Crystal  System  Theory  Remark  in-plane infrared intensity I$_{x}$ + I$_{y}$ per cell [km/mol]
clean Si(111)-2×2 with adatoms  band of the bend of SiH bonded to four Si (2 modes per cell) at the reacting site after the step Si2H6(g) → Si2H5* + H* (at an adatom and the nearest rest atom (bare Si and bare Si)), 1.5 nm² cell  PBEsol  not checked against measurements; the product may have lower forms; rough, from few k-points  650